Calculated properties

KPd2Cu3 (P6/mmm) by DFT-r2SCAN → energy of formation 0.06 eV per atom
NiCo₂B₂ (C2/m, monoclinic) by DFT-r2SCAN → energy of formation -0.23 eV per atom